Calculated properties

Cu (copper) in Fm-3m, H(i); r2SCAN (remark: not checked against measurements); site energy of H relative to its most favourable site, E_f − E_f,min 0.00 eV
RuAl (ruthenium aluminide) in Pm-3m, substitutional H (H_Ru) in the off-centre configuration; RPBE (remark: not checked against measurements); defect formation energy relative to the lowest-energy H site at the Ru-rich limit where a native defect becomes spontaneous 1.41 eV; defect formation energy relative to the lowest-energy H site at the Al-rich limit where a native defect becomes spontaneous 0.37 eV; formation energy relative to the most stable H site, at the midpoint of the chemical potential range 0.89 eV
RuSi (ruthenium monosilicide) in Pm-3m, substitutional H (H_Ru) in the off-centre configuration; PBEsol (remark: not checked against measurements); defect formation energy relative to the lowest-energy H site at the Ru-rich limit where a native defect becomes spontaneous 1.66 eV; defect formation energy relative to the lowest-energy H site at the Si-rich limit where a native defect becomes spontaneous 0.00 eV; formation energy relative to the most stable H site, at the midpoint of the chemical potential range 0.11 eV
ZrSi2 (zirconium disilicide) in Cmcm, substitutional H (H_Si) in the off-centre configuration, 4c silicon site, first neighbor another silicon atom 2.60 Å away; RPBE (remark: not checked against measurements); defect formation energy relative to the lowest-energy H site at the Zr-rich limit where a native defect becomes spontaneous 0.48 eV; defect formation energy relative to the lowest-energy H site at the Si-rich limit where a native defect becomes spontaneous 1.49 eV; formation energy relative to the most stable H site, at the midpoint of the chemical potential range 0.48 eV
Mo in Im-3m, interstitial H; r2SCAN (remark: not checked against measurements); site energy of H relative to its most favourable site, E_f − E_f,min 0.00 eV
TiSi2 (titanium disilicide) in Cmcm, substitutional H (H_Si) in the off-centre configuration, 4c silicon site, first neighbor another silicon atom 2.51 Å away; r2SCAN (remark: not checked against measurements); defect formation energy relative to the lowest-energy H site at the Ti-rich limit where a native defect becomes spontaneous 0.46 eV; defect formation energy relative to the lowest-energy H site at the Si-rich limit where a native defect becomes spontaneous 1.03 eV; formation energy relative to the most stable H site, at the midpoint of the chemical potential range 0.46 eV
Ni2Al3 in P-3m1, H(i); PBEsol (remark: not checked against measurements); defect formation energy relative to the lowest-energy H site at the Ni-rich limit where a native defect becomes spontaneous 0.00 eV; defect formation energy relative to the lowest-energy H site at the Al-rich limit where a native defect becomes spontaneous 0.00 eV; formation energy relative to the most stable H site, at the midpoint of the chemical potential range 0.00 eV
Al3Sc (scandium trialuminide) in Pm-3m, substitutional H (H_Al) in the off-centre configuration; RPBE (remark: not checked against measurements); defect formation energy relative to the lowest-energy H site at the Al-rich limit where a native defect becomes spontaneous 0.94 eV; defect formation energy relative to the lowest-energy H site at the Sc-rich limit where a native defect becomes spontaneous 0.12 eV; formation energy relative to the most stable H site, at the midpoint of the chemical potential range 0.50 eV